{"compound": "ZrTi7Au2Ag2", "space_group": "I4mm", "system": "+0.75% biaxial strain in the (001) plane", "method": "r2SCAN meta-GGA", "V/N [Å³/atom]": 17.7}
{"compound": "PtFe6Ni7", "space_group": "P4/mmm", "system": "at 1.5 GPa", "method": "r2SCAN meta-GGA", "a [angstrom]": 2.544, "c-axis length [angstrom]": 24.73, "calculated density [g/cm3]": 9.764, "mean nearest-neighbour (NN) spacing [angstrom]": 2.503}
{"compound": "tetragonal FeCuGa2", "space_group": "P4/mmm", "method": "SevenNet-0 (machine-learned potential)", "remark": "without LO-TO splitting", "ω_max(Γ) [cm⁻¹]": 213}
{"compound": "monoclinic KCaSbBr2Cl4", "space_group": "C2", "method": "HSE06 hybrid DFT", "formation enthalpy [eV per atom]": -1.67}
{"compound": "CsRbBa2P2", "space_group": "P-4m2", "method": "MS-B86bl", "m_e* [mₑ]": 0.30}
{"compound": "trigonal ordered TiS1.25Te0.75", "space_group": "P3m1", "method": "SevenNet-0 (machine-learned potential)", "remark": "doubtful: it includes the strain energy of another functional's geometry", "formation enthalpy [eV per atom]": -1.08}
{"compound": "tetragonal Pd4In3", "space_group": "I4/mmm", "method": "MACE-MPA-0 (machine-learned potential)", "K_0 [GPa]": 89}
{"compound": "tetragonal Pd9CuSn2", "space_group": "P4/mmm", "system": "uniaxially strained by +1% along [110]", "method": "DFT (PBEsol)", "V/N [Å³/atom]": 15.1}